Simulation summary

a collision-limit estimate on r2SCAN-D4//PBE0-D3(BJ) predicts that the gas-phase reaction ZnCl(NEt2) → Zn(NEt2) + Cl (remark: not checked against measurements) has a log10 of an upper bound on the high-pressure rate constant in s⁻¹ (200 °C) of -32.3, a log10 of an upper bound on the high-pressure rate constant in s⁻¹ (300 °C) of -23.7 and a log10 of an upper bound on the high-pressure rate constant in s⁻¹ (400 °C) of -17.6.